aminated monoclinic HfO2(001), with 3.8 bridging NH2 and 3.8 bridging OH per nm², reaction O-H* + HfCl4 → O-HfCl3* + HCl, 1.06 nm² cell by r²SCAN+rVV10 (remark: not checked against measurements; the slab has a lower form) → final-state energy with products adsorbed, relative to reactants at infinite separation -2.27 eV, ΔE_r for non-interacting reactants going to non-interacting products -1.65 eV, product desorption energy 0.62 eV